Computed values

Within DFT (r2SCAN), Bi substituting for Si at the NiSi(001)/Si(001) interface (0.56 × 10¹⁴ atoms per square centimeter) (remark: an idealized interface; this method failed its lab check) is found to have a ΔSBH for electrons (doped − undoped) of -0.05 eV. Within DFT (r2SCAN), germanium replacing silicon at the interface of C54 TiSi2(311) on Si(111) (1.3 × 10¹⁴ atoms per square centimeter) (remark: an idealized interface; this method failed its lab check) is found to have a ΔSBH for electrons (doped − undoped) of -0.01 eV. Bi-for-Ge/Si substitution at the PtSi(110)/Si0.5Ge0.5(111) heterointerface (1.25 × 10¹⁴ atoms per square centimeter) was studied in DFT (r2SCAN) (remark: the Fermi level reaches a band edge; a lone dopant may differ; an idealized interface; this method failed its lab check), where its ΔSBH for electrons (doped − undoped) equals -0.06 eV. Within hybrid DFT (HSE06), interstitial H at the CoSi2(001)/Si(001) interface with half a monolayer of Co (1.69 × 10¹⁴ atoms per square centimeter) (remark: an idealized interface; the same calculation in r2SCAN failed its lab check) is found to have a ΔSBH for electrons (doped − undoped) of -0.08 eV. Within DFT (r2SCAN), substitutional Se on the Si site at the TiSi(010)/Si(110) interface (1.59 × 10¹⁴ atoms per square centimeter) (remark: an idealized interface; this method failed its lab check) is found to have a ΔSBH for electrons (doped − undoped) of -0.08 eV. NiSi(001)/Si(001) interface with interstitial Cl (0.56 × 10¹⁴ atoms per square centimeter) was studied in DFT (r2SCAN) (remark: another sort of site lies lower; an idealized interface; this method failed its lab check), where its ΔSBH for electrons (doped − undoped) equals -0.06 eV. TiN(001)/Si(001) interface with interstitial O (1.35 × 10¹⁴ atoms per square centimeter) was studied in DFT (r2SCAN) (remark: an idealized interface; this method failed its lab check), where its ΔSBH for electrons (doped − undoped) equals -0.01 eV. Within DFT (r2SCAN), Ga in place of Si at the interface of NiSi(001) on Si(001) (0.56×10¹⁴ per cm²) (remark: an idealized interface; this method failed its lab check) is found to have a ΔSBH for electrons (doped − undoped) of -0.02 eV. Within DFT (r2SCAN), Ga_In at the TiN(001)/InP(001) interface (0.72 × 10¹⁴ atoms per square centimeter) (remark: the Fermi level reaches a band edge; an idealized interface; this method failed its lab check on Si and Ge) is found to have a ΔSBH for electrons (doped − undoped) of 0.01 eV. Within hybrid DFT (HSE06), O as an interstitial at the interface of TiSi(010) on Si(110) (1.59×10¹⁴ per cm²) (remark: a nearly equal site gives another shift; an idealized interface; the same calculation in r2SCAN failed its lab check) is found to have a ΔSBH for electrons (doped − undoped) of 0.09 eV. Within DFT (r2SCAN), substitutional Te on the Si site at the TiSi(001)/Si(111) interface (0.49 × 10¹⁴ atoms per square centimeter) (remark: an idealized interface; this method failed its lab check) is found to have a ΔSBH for electrons (doped − undoped) of -0.05 eV. Si substituting for Ga at the Au(001)/GaAs(001) interface (0.78 × 10¹⁴ atoms per square centimeter) was studied in DFT (r2SCAN) (remark: an idealized interface; this method failed its lab check on Si and Ge), where its ΔSBH for electrons (doped − undoped) equals -0.06 eV. Within DFT (r2SCAN), Zn in place of Ga or In at the interface of TiN(001) on In0.5Ga0.5As(001) (1.44×10¹⁴ per cm²) (remark: the Fermi level reaches a band edge; includes band bending; an idealized interface; this method failed its lab check on Si and Ge) is found to have a ΔSBH for electrons (doped − undoped) of 0.65 eV. interfacial F interstitial in C54-TiSi2(010) on Si(001) (1.35 × 10¹⁴ atoms per square centimeter) was studied in DFT (r2SCAN) (remark: another sort of site lies lower; an idealized interface; this method failed its lab check), where its ΔSBH for electrons (doped − undoped) equals -0.08 eV. Within DFT (r2SCAN), chlorine on an interstitial interface site of a NiSi0.5Ge0.5(10-1) film on Si0.5Ge0.5(111) (1.88 × 10¹⁴ atoms per square centimeter) (remark: the Fermi level reaches a band edge; an idealized interface; this method failed its lab check) is found to have a ΔSBH for electrons (doped − undoped) of 0.24 eV. substitutional Ga on the Si site at the TiSi(010)/Si(110) interface (1.59 × 10¹⁴ atoms per square centimeter) was studied in DFT (r2SCAN) (remark: an idealized interface; this method failed its lab check), where its ΔSBH for electrons (doped − undoped) equals 0.11 eV.